Calculated properties

Compound; Case; Method; Remark; Interaction energy (1.4 Å apart) [eV]; Interaction energy (1.5 Å apart) [eV]; Interaction energy (1.6 Å apart) [eV]; Interaction energy (1.8 Å apart) [eV]; Interaction energy (2 Å apart) [eV]; Interaction energy (2.2 Å apart) [eV]
an isolated pair of neutral Tc and Cs atoms; lowest electronic state found, relative to the separate atoms; scalar-relativistic PBE0; not checked against measurements; 51.11; 33.45; 21.64; 8.406; 2.872; 0.872